First-principles data

With GGA-PBEsol, we obtain for a neutral vanadium vacancy defect (Va$_{V}$) (site 2 of 3) in trigonal TiV$_{3}$C$_{2}$P$_{2}$ [P3m1] (32-atom host supercell, chemical potentials taken from the elemental phases) a formation energy of 4.35 eV.